First-principles data

* monoclinic HfO2 [P21/c], F on O's site next to Si on Hf's site, charge +1, at a 3-fold site of O, C1 symmetry: HSE06 at r²SCAN's lattice average distance between the defect Si atom and 2 neighboring O atoms 1.724 Å, shortest F–Hf bond length at the defect 2.115 Å